Calculated properties

| Compound | Symmetry | Case | Functional | Remark | Result |
|---|---|---|---|---|---|
| decomposition of chemisorbed or physisorbed CoF2 to surface-bound CoF and F on Co/Si-terminated CoSi2(110) | - | - | optB88-vdW//rev-vdW-DF2 | the same calculation in rev-vdW-DF2 missed its lab check | intrinsic activation energy of the surface step, from the adsorbed reactant 0.53 eV |
| tetragonal W2N of β-Mo2N type, bare (001) surface | - | ordered monolayer of the amine C18H39N (R-NH2 → RNH2*, R = octadecyl), 3.64 molecules per square nanometre, with 2 in the computational cell | optB88-vdW on rev-vdW-DF2 geometries | this kind of calculation missed its lab check; such changes were mostly too negative; noisy by about 0.05 eV | change in work function after coating (Δφ) -2.17 eV |
| m-ZrO2 | - | zirconium-site gallium (GaZr), charge 0, spin 1/2, about C1 symmetry, nucleus: O with 1 Ga at 2.16 Å and 2 Zr at 2.28 to 2.29 Å, with the most spin | r²SCAN on HSE06 geometries | a lower, rearranged state exists; in a test radical the isotropic part was over 25% off the all-electron value | ¹⁷O A_iso -95.4 MHz; ¹⁷O anisotropic hfi parameter (A∥ − a)/2 -119 MHz |
| the aqueous cleavage of the Sn-O bond of Sn(OH)3-OZn(OH)(H2O)2 (a cluster model of an oxide of In, Ga, Zn or Sn, such as IGZO or ITO) by H3PO4 | - | 3 further explicit waters, etchant at 1 mol/L, a path on which the metal first binds the new group | r²SCAN-D4/SMD//B3LYP-D4 | this method missed its lab check; includes the metal's uptake of water; the metal may hold too few waters; forms with a further bridge, which can be much lower, were left out | free energy of the Sn–O bond-forming transition state TS1 relative to the isolated reactants at 25 °C -115.7 kJ mol⁻¹; ΔG for forming the first intermediate, with the bond unbroken and a new non-water ligand on the metal, from the separate reactants at 25 °C -172.0 kJ mol⁻¹; relative Gibbs energy ΔG of INT2 (bond uncleaved, incoming non-water group bound to the metal, 25 °C, separated reactants as zero) -139.0 kJ mol⁻¹; ΔG(TS3, Sn–O cleavage) vs. separated reactants at 25 °C -124.8 kJ mol⁻¹; relative Gibbs energy of the post-reaction complex (25 °C, separated reactants as zero) -148.5 kJ mol⁻¹ |
| 8-formula-unit SrHfO3 perovskite supercell with 4 Sn substituted for Hf | - | a single unstressed quasi-random cell | r²SCAN+rVV10 | not checked against measurements | formation energy relative to 0.5 perovskite SrHfO3 + 0.5 perovskite SrSnO3 -34.5 meV per formula unit |
| Si | - | defect pair of a substitutional sulfur impurity and a substitutional arsenic impurity (SSi–AsSi), charge 0, spin 1/2, about Cs symmetry, nucleus: S with 3 Si at 2.28 to 2.31 Å, part of the defect, 2.3 Å from the atom with the most spin | HSE06 hybrid DFT | the cell is far too small for this state | quadrupole coupling constant (QCC) eQV_zz/h for sulfur-33 30.8 MHz; EFG asymmetry parameter η 0.01; spin-up minus spin-down electron count in the atom's Voronoi cell 0.027 electrons; net s-electron spin within the atom's projector augmented-wave sphere 0.029 electrons; p-orbital spin population in the atom's PAW sphere -0.010 electrons; atomic d spin population ρd (PAW sphere) 0.003 electrons |
| gas-phase ligand exchange Ir(EtCp)(CO)2 + AlCl3 → IrCl(CO)2 + Al(EtCp)Cl2 | - | - | PW6B95-D3(BJ)//ωB97X-D3(BJ) | not checked against measurements | ΔH of reaction at 298 K 136.8 kJ mol⁻¹ |
| polar Pca2₁ HfO2 containing Ho on 6.25% of cation sites together with compensating O-site vacancies on 1.56% of O sites | - | stress-free, single Hf30Ho2O63 special quasirandom structure, lowest-barrier path found without constraints for polarization reversal in 32 formula units | DFT-LDA | not checked against measurements | energy barrier for polarization reversal 49.3 meV per formula unit |
| GaAs | - | tantalum at an interstitial site (Ta_i), charge +2, spin 3/2, about Td symmetry, nucleus: As with 4 Ga at 2.37 to 2.47 Å, 5.05 Å from the atom with the most spin, mean of 4 alike | r²SCAN on HSE06 geometries | the isotropic part lacks core polarization; in a test radical the isotropic part was over 25% off the all-electron value | ⁷⁵As isotropic hfcc 12.0 MHz; ⁷⁵As anisotropic hyperfine constant b (A∥ = a + 2b) 0.26 MHz |
| cubic CdS | F-43m, no. 216 | cadmium-site rhenium (ReCd) | DD-RSH-CAM | spin-orbit coupling matters here, and is left out; less sure for a partly filled d or f shell | triple donor level (2+/3+) above Ev 0.79 eV; triple donor level (2+/3+) below Ec 1.89 eV; double donor level (1+/2+) above Ev 1.29 eV; double donor level (1+/2+) below Ec 1.39 eV; donor level (0/1+) above Ev 1.94 eV; donor level (0/1+) below Ec 0.74 eV |
| SiO2 on the polar faces of Al0.25Ga0.75N | - | O atom (bonded to 1 Si at 1.63 Å and 2 Ga at 1.93 to 2.06 Å; 1.8 Å from the defect's centre; 0.6 Å into the amorphous SiO2 from the interface at the metal face (0001) of Al0.25Ga0.75N) at a Ga dangling bond (backed by three N) with added F (charge 0; at the interface at the metal face (0001) of Al0.25Ga0.75N) in a stack | HSE06 ΔSCF | atoms' shifts narrowly missed their lab check; one small model of the interface; the passivant doesn't stay bonded at the defect; the defect has rebonded away from its first site | ΔEB(O 1s) referenced to the average line position inside the a-SiO2 layer without the defect -0.74 eV |
| Mo–O bond cleavage in MoO2(OH)-OMoO2OH (a cluster model of MoO3) by F⁻ in aqueous solution | - | extra explicit waters: 4, etchant: 1 M, path: new group binds to the metal first | LC-ωPBE-D3(BJ)/SMD//B3LYP-D4 | this method missed its lab check; the change with temperature is unreliable; the metal has fewer neighbors than in many solids, so may react far more easily than its film; the metal may hold too few waters; ωB97M-V's barriers on metals are below measured ones; forms with a further bridge, which can be much lower, were left out | log₁₀(k_TST/s⁻¹) per bond (80 °C, [etchant] = 1 M) 6.9 |
| InGaZnO4 | P2/m, no. 10 | defect pair of antisite zinc on the gallium sublattice and oxygen-site nitrogen (ZnGa–NO), with an ordered cation distribution, O site with local environment 2 Ga + 2 Zn, mean neighbour distance 1.99 Å, net spin moment 2 μB when the charge is 0 and 1 μB when it is -1, in a metastable geometry when it is -1 | HSE06 + one-dimensional multiphonon theory | one charge is never the lowest (negative U); the pair isn't bound at some charges; other routes probably dominate; depends on where the coupling is taken; such values missed their lab check badly, and real capture can be far faster | electron capture cross-section σn at room temperature via direct multiphonon emission, defect charge q = 0 before capture 3.1e-20 cm²; electron capture cross-section σn at 150 K via direct multiphonon emission, defect charge q = 0 before capture 9.6e-21 cm²; electron capture cross-section σn at 450 K via direct multiphonon emission, defect charge q = 0 before capture 8.5e-20 cm²; electron capture coefficient Cn at room temperature by direct multiphonon capture, initial charge state 0 7.3e-13 cm³/s; local Arrhenius activation energy of the electron-capture cross-section σn at about 300 K, trap charge 0 before capture 0.06 eV |
| α-cristobalite SiO2(101) with 4.9 single silanols per nm² | - | band of the rock of CH3 bonded to Si (mixed with the antisymmetric Si-C stretch of CH3 bonded to Si; the 2nd highest in wavenumber of 3 such; 2 modes per cell) at the reacting site before the step O-SiMe3* + AlMe3 → O-AlMe2* + SiMe4 (earlier: SiMe3(NMe2) binds at O-H and loses NMe2 as HNMe2), 1.6 nm² cell | r²SCAN+rVV10 | - | band composition (share of the assigned motion) 58 % |
| Mo | Im-3m, no. 229 | ordered alloy with tantalum at a site fraction x = 1/16 on the molybdenum sublattice, Mo15Ta (Pm-3m), neutral cell, [100] uniaxial tension with lateral and shear stresses relaxed | RPBE | - | true stress at 1% tensile strain 3.55 GPa; true stress at 2.5% tensile strain 8.39 GPa; true stress at 5% tensile strain 15.6 GPa; true stress at 7.5% tensile strain 21.5 GPa; true stress at 10% tensile strain 25.5 GPa; true stress at 12.5% tensile strain 27.1 GPa |
| the aqueous equilibrium [Au(SO4)(H2O)]⁻ + SO4²⁻ ⇌ [Au(SO4)2]³⁻ + H2O | - | ligand, in any protonation state: sulfate | PBE0-D3(BJ)/SMD//B3LYP-D4 with no outer waters | the same calculation in ωB97M-V/SMD missed its lab check; the method's mean absolute error on like measurements is 10.0 log units | log10 of the complex formation constant at 25 °C 6.0 |